crystal, symmetry, case, theory, remark, result
Sc-Ag-Sn compound ScAgSn2, P4/mmm, -, r2SCAN meta-GGA, doubtful, mean magnitude of the group velocity on the Fermi surface 6.102 10⁵ m/s
Si2CN4, Aea2, "ε_[100] = -1.2%, uniaxial", r2SCAN meta-GGA, -, mean atomic volume 13 Å3/atom
Nb-Pd-Ag compound Nb4PdAg, Cmmm, -, r2SCAN meta-GGA, without LO-TO splitting, highest-frequency Γ mode without LO–TO splitting 249 cm-1
Ta-Ti-W compound TaTiW2, P2/m, -, r²SCAN+SOC, -, mean atomic volume 16 Å3/atom
potassium rubidium aluminum oxide KRbAl2O4, I-4, -, DFT-LDA, -, mean electronic dielectric constant ε∞ 2.821; polarization-averaged long-wavelength refractive index 1.679; birefringence (ne − no) -0.008
NaCuHgSiS4, I-4, -, PET-MAD-S 1.6 (machine-learned potential), -, minimum optical phonon frequency ω_min at the Γ point (imaginary modes negative) 43.28 cm-1
magnesium gallium lead nitride MgGa2PbN4, I-42m, lattice parameters set to MgGa2SnN4 values, r²SCANh, -, computed band gap 1.7 eV
Y-Zn-Al compound Y2ZnAl3, P63/mmc, -, vdW-DF3-opt2, -, mean density of states in a window of roughly ±0.4 eV centred on EF 0.632 states/eV per atom
beryllium cadmium selenide BeCdSe2, Pna21, -, MACE-MPA-0 (machine-learned potential), -, bulk modulus B0 57 GPa
Ti-Ru-Al compound Ti3RuAl2, P4/mmm, -, r2SCAN meta-GGA, -, mean density of states in a window of roughly ±0.4 eV centred on EF 0.816 states/eV per atom; maximum zone-centre phonon frequency ω_max of the modelled cell 344.0 cm-1
Hf-Fe-Ga compound HfFeGa5, P4/mmm, "uniaxial [100] strain of -3.6%, laterally clamped", HSE06 hybrid DFT, without LO-TO splitting, highest-frequency Γ mode without LO–TO splitting 343 cm-1
SiGe4C, P3m1, "ε_[1-100] = +1.5%, uniaxial", r2SCAN meta-GGA, without LO-TO splitting, highest-frequency Γ mode without LO–TO splitting 645 cm-1